DFT results

## ordered Ba0.5Sr0.5HfO3 (Amm2), +2% biaxial strain in the (001) plane, other dimensions held
SevenNet-0 (machine-learned potential) results
E$_{strained}$ − E$_{unstrained}$: 13.48 meV atom⁻¹
mean biaxial stress (tension positive): 7.109 GPa

## LiBiZr$_2$O$_6$ (R3)
SevenNet-0 (machine-learned potential) results
formation energy: -2.60 eV per atom

## B2 ErZn, uniaxial ε_[110] = +2%, ε$_⊥$ = 0
DFT-PBE results
density of states N(E) averaged over approximately E$_F$ ± 0.2 eV: 8.027 states/eV per atom
⟨v$_F$⟩: 0.468 10⁵ m/s
spin polarization near the Fermi level: -92.19 %
largest local spin magnetic moment μ$_{spin}$: 2.401 μB

## Co$_3$Sn$_2$S$_2$ (R$\bar{3}$m)
DFT-PBEsol results
formation energy: -0.46 eV per atom

## Sc$_2$Ga$_3$AlN$_6$ (P2/m)
SevenNet-l3i5 (machine-learned potential) results
mean atomic volume: 10.2 A^3/atom

## FeCoPtNi (P2/m)
DFT (LDA) results
calculated band-gap energy: 0.00 eV

## Fe$_3$Co$_2$Ni (P4/mmm)
DFT-PBEsol results
net spin moment: 2.05 μ_B/atom

## Co$_3$Pt$_2$Cu$_3$Al$_8$ (Pmm2)
vdW-DF-C09 results
remark: doubtful: the smearing may have much effect on the result
spin polarization near the Fermi level: 0.63 %
largest local spin magnetic moment μ$_{spin}$: 0.341 μB

## Eu$_5$NiSn$_3$ (P6$_3$/mcm)
PBE+U results
calculated gap between occupied and unoccupied bands at the sampled k-points (may overestimate the band gap, reported as 0 below 0.1 eV): 0.00 eV

## BaMnPSb (I4/mmm)
SevenNet-0 (machine-learned potential) results
remark: without LO-TO splitting
maximum zone-center phonon frequency (no LO-TO splitting): 258 cm⁻¹

## InScN$_2$ (P4/mmm)
PET-MAD-S 1.6 (machine-learned potential) results
B$_0$: 196 GPa

## HfTiSe$_4$ (P$\bar{4}$m2)
PET-OMAD-S (machine-learned potential) results
remark: without LO-TO splitting
maximum zone-center phonon frequency (no LO-TO splitting): 241 cm⁻¹

## MgZn3O4 (P3m1)
DFT-PBE results
mean atomic volume: 12.3 A^3/atom

## YFe$_9$Sn$_4$ (I4/mcm)
DFT-PBE results
mean atomic volume: 16.0 A^3/atom

## Si$_3$Ge$_2$Sn (P3m1), +1% uniaxial strain parallel to [0001]
DFT-PBE results
strain averaged over the two transverse directions: -0.190 %

## KNaTa$_2$O$_6$ (P4/mmm)
DFT-r2SCAN results
remark: doubtful
hole effective mass m$_h$* harmonically averaged over directions: 1.529 m0